DFT results

## CuGaSi2O6 (R3)
SevenNet-l3i5 (machine-learned potential) results
B0: 165 GPa

## B19 WIr (Pmma)
DFT (r2SCAN) results
B0: 359 GPa

## Sn4CuPd (No. 123)
hybrid DFT (HSE06) results
B0: 77 GPa

## Sn3Ag2Sr (No. 191), with the lattice vectors of SrAg2Al3
PET-OMat-S (machine-learned potential) results
B0: 148 GPa

## Zn3Ti2Hf (No. 123)
hybrid DFT (HSE06) results
B0: 119 GPa

## SnCdPb2S4 (No. 166)
DFT (r2SCAN) results
B0: 63 GPa

## PtMnS4 (No. 12)
BEEF-vdW results
B0: 27 GPa

## Cd3BeS2Se2 (No. 160)
DFT (PBEsol) results
B0: 60 GPa

## In4Al2Ca3 (No. 12)
DFT (r2SCAN) results
B0: 41 GPa

## SnNiPd2 (No. 123)
DFT (PBEsol) results
B0: 181 GPa

## Ge2MgS2Te (No. 164)
MACE-MPA-0 (machine-learned potential) results
B0: 62 GPa

## Au2Cs4PAs (No. 38)
PET-OMat-S+D3(BJ) (machine-learned potential) results
B0: 20 GPa